Computed values

| Crystal | Symmetry | System | Method | Remark | Result |
|---|---|---|---|---|---|
| Au3In4 intermetallic | I-43d | Hg at the Au position, 1 in 12 | PBEsol | - | density of electronic states g(E) within roughly 0.4 eV on either side of the Fermi level 0.320 states/eV per atom |
| Zr5Ag intermetallic | P4/mmm | (101) face, 12.2 Å film | HSE06 | - | calculated electronic band gap 0.00 eV |
| AgCNO | P2_1/m | 2D form, 1 layer | vdW-DF-C09 | - | electron affinity 3.84 eV |
| Ba2Ag4Ga3Al intermetallic | C222 | Cu at the Ag position (site 1 of 3), 1 in 12 | r2SCAN | doubtful: it includes the strain energy of another functional's geometry | substitution energy 0.12 eV |